DFT results

According to r2SCAN+rVV10, SiH4 adsorbed on Si0.5Ge0.5(100)-(2×1), with one H on each dimer atom (coverage 0.82 per nm², intact) (remark: not checked against measurements; one random arrangement of the alloy) has an adsorption energy (negative if bound) of -0.20 eV.
At the ωB97M-V//r2SCAN+rVV10 level, InMe3 adsorbed on Si(110), with one H on each top Si atom (coverage 0.80 per nm², intact) (remark: not checked against measurements) shows an adsorption energy (negative if bound) of -0.51 eV.
According to RPBE-D3//r2SCAN+rVV10, HfCl4 adsorbed on AlN(0001), with NH2 on three in four of the top Al atoms and NH3 on the rest (coverage 1.00 per nm², intact) (remark: not checked against measurements; the slab has an unscreened polarization field) has an adsorption energy (negative if bound) of -1.36 eV.
According to rev-vdW-DF2//r2SCAN+rVV10, pyridine adsorbed on amorphous SiO2 with 4.1 F per nm² (molecular adsorption, coverage 0.69 nm⁻²) (remark: not checked against measurements; one small patch, and a learned potential made the glass; the surface is metastable, as it has a lower form) has an adsorption energy (negative if bound) of -0.62 eV.
At the rev-vdW-DF2//r2SCAN+rVV10 level, CoCp2 adsorbed on amorphous Al2O3 with 7.2 OH per nm² (molecular adsorption, coverage 0.90 nm⁻²) (remark: not checked against measurements; one small patch, and a learned potential made the glass; the surface is metastable, as it has a lower form) shows an adsorption energy (negative if bound) of -0.76 eV.
According to r2SCAN+rVV10, atomic O adsorbed on fluorinated wurtzite ZnO(0001), with 5.6 bridging F per nm² (coverage 0.92 per nm²) (remark: not checked against measurements; the slab has an unscreened polarization field; a bond of the surface opens) has an adsorption energy (negative if bound) of -2.09 eV and an adsorption energy (against half a free O2 molecule) of 0.74 eV.
According to ωB97M-V//r2SCAN+rVV10, OH adsorbed on bare bixbyite Y2O3(111) (coverage 0.52 per nm², intact) (remark: not checked against measurements) has an adsorption energy (negative if bound) of -2.39 eV.
At the RPBE//rev-vdW-DF2 level, surface-bound CH₃Br on silicon-terminated NbSi₂(10-12) (remark: the same calculation in rev-vdW-DF2 missed its lab check) shows an adsorption energy (negative if bound) of 0.06 eV and a formation energy (against CH4(g), HBr(g) and H2(g)) of 0.90 eV.
According to r2SCAN+rVV10//rev-vdW-DF2, Ti(N(CH3)2)2Cl2 adsorbed on Si-terminated C54-TiSi2(111) (remark: the same calculation in rev-vdW-DF2 missed its lab check) has an adsorption energy (negative if bound) of -1.84 eV and a formation energy (against Ti(s), CH4(g), NH3(g), HCl(g) and H2(g)) of -1.53 eV.
At the RPA+rSE@PBEsol//r2SCAN+rVV10 level, SiH₄ adsorbed on hydroxylated m-HfO₂(001), 7.6 bridging OH nm⁻² (molecular adsorption, coverage 0.95 nm⁻²) (remark: not checked against measurements) shows an adsorption energy (negative if bound) of -0.32 eV.
According to HSE06-D3//r2SCAN+rVV10, NH₃ on bare alpha-MoO₃(010) (molecular adsorption, coverage 0.77 nm⁻²) has an adsorption energy (negative if bound) of -0.31 eV.
At the optB88-vdW//rev-vdW-DF2 level, AlHF₂ on Mo(110) (remark: the same calculation in rev-vdW-DF2 missed its lab check; a bond is so stretched that an adsorbate may be little more than its pieces) shows an adsorption energy (negative if bound) of -2.39 eV and a formation energy (against Al(s), HF(g) and H2(g)) of -4.88 eV.
At the ωB97M-V//r2SCAN+rVV10 level, RuCp2 adsorbed on a free monolayer of WSe2 (molecular adsorption, coverage 0.66 nm⁻²) (remark: not checked against measurements) shows an adsorption energy (negative if bound) of -0.58 eV.
At the r2SCAN+rVV10//rev-vdW-DF2 level, O₂/Ru(0001) with 1.9 acac nm⁻² preadsorbed (1.59 nm² cell, acac: acetylacetonate) (remark: the same calculation in rev-vdW-DF2 missed its lab check on clean surfaces; an adsorbed state may be short-lived) shows an adsorption energy (negative if bound) of -2.48 eV.
At the r2SCAN+rVV10 level, CH₃ on clean Rh(111) (molecular adsorption, coverage 1.01 nm⁻²) (remark: this method missed its lab check) shows an adsorption energy (negative if bound) of -2.11 eV.
According to r2SCAN+rVV10, atomic Cl on unsupported 1L MoS₂ (at an adsorbate coverage of 0.72 per square nanometre) (remark: not checked against measurements) has an adsorption energy (negative if bound) of -0.85 eV and an adsorption energy (against half a free Cl2 molecule) of 0.46 eV.
At the rev-vdW-DF2//r2SCAN+rVV10 level, atomic Cl on NH₂/NH₃-covered GaN(0001) (NH₂ on 75% and NH₃ on 25% of top Ga atoms) (at an adsorbate coverage of 0.95 per square nanometre) (remark: not checked against measurements; the slab has an unscreened polarization field) shows an adsorption energy (negative if bound) of -1.33 eV and an adsorption energy (against half a free Cl2 molecule) of 0.09 eV.
According to RPBE//rev-vdW-DF2, the ring species cyclo[CH₂CH₂CH₂CH₂CH₂CH₂CH₂CH₂] adsorbed on Si-terminated PtSi(011), axes ordered b < a < c (remark: the same calculation in rev-vdW-DF2 missed its lab check) has an adsorption energy (negative if bound) of 0.34 eV and a formation energy (against CH4(g) and H2(g)) of 7.14 eV.
According to rev-vdW-DF2//r2SCAN+rVV10, Hf(NMe2)4 adsorbed on β-Si3N4(0001) with 6.0 NH2 and 6.0 NH per nm² (coverage 0.67 per nm², intact) (remark: not checked against measurements) has an adsorption energy (negative if bound) of -0.75 eV.
At the RPBE-D3//r2SCAN+rVV10 level, W(CO)₆ adsorbed on chlorinated rutile TiO₂(110) with 2.6 terminal and 2.6 bridging Cl per nm² (molecular adsorption, coverage 0.87 nm⁻²) (remark: not checked against measurements; depends on the slab's thickness) shows an adsorption energy (negative if bound) of -0.66 eV.
At the optB88-vdW//rev-vdW-DF2 level, CH3NH2 adsorbed on Al/Ni-terminated NiAl(110) (remark: the same calculation in rev-vdW-DF2 missed its lab check) shows an adsorption energy (negative if bound) of -1.11 eV and a formation energy (against CH4(g), NH3(g) and H2(g)) of -0.08 eV.
At the r2SCAN+rVV10 level, atomic H on hydroxylated m-ZrO₂(-111) (4.5 bridging OH/nm²) (at an adsorbate coverage of 0.75 per square nanometre) (remark: not checked against measurements; a bond of the surface opens) shows an adsorption energy (negative if bound) of -0.98 eV and an adsorption energy (against half a free H2 molecule) of 1.35 eV.
At the rev-vdW-DF2 level, cyclo[CH(SiH₃)CHCHCHCH]/RhSi(011) (MnP type, Si termination, axes b < a < c) (remark: this method missed its lab check; a pose with a barely broken bond is lower; some starts fell apart, so it may be short-lived) shows an adsorption energy (negative if bound) of -1.83 eV and a formation energy (against SiH4(g), CH4(g) and H2(g)) of 4.16 eV.
At the optB88-vdW//rev-vdW-DF2 level, Co(CO)₄ adsorbed on the CO-precovered Si-terminated CoSi₂(111) surface (3.6 CO/nm²) (1.12 nm² surface supercell) (remark: the same calculation in rev-vdW-DF2 missed its lab check on clean surfaces) shows an adsorption energy (negative if bound) of -1.72 eV and a change in adsorption energy from the clean surface (positive if weaker) of 0.09 eV.